At the HSE06 hybrid DFT level, CrWRh₁₀ in Cm shows a density of states within about 0.4 eV of the Fermi energy of 0.755 states/eV per atom.

At the WC level, Pd₈Sn₃ in C2/m (+1.5% uniaxial deformation along [100]) (remark: doubtful: the average over energy may be far from the value at the Fermi level itself, and can even change the other way) shows a density of states within about 0.4 eV of the Fermi energy of 0.446 states/eV per atom.